Computed values

At the DFT-PBEsol level, RbK₂Mn₂F₇ (space group I4/mmm) (remark: not the ground state) shows a calculated widest gap near the Fermi level of 1.315 eV and a calculated gap between filled and empty levels of 1.315 eV.
At the DFT-r2SCAN level, Ti6NbMoCo4 (space group I4/mmm) shows a formation energy of -0.19 eV/atom.
According to DFT-HSE06, MgTe2 (space group Pnnm) has a calculated widest gap near the Fermi level of 1.481 eV and a calculated gap between filled and empty levels of 1.481 eV.
At the DFT (LDA) level, LaScAl₄ (space group F-43m) shows a density of states within about 0.4 eV of the Fermi level of 0.629 states/eV per atom.